First-principles data

## Si at the Σ13 (431)[-111] STGB in bcc W, areal solute density 1/1.02 nm⁻²
r2SCAN results
remark: not checked against measurements
surface segregation energy from a substitutional site in bulk W, solute at its most stable site on either fracture surface (negative if bound): -2.26 eV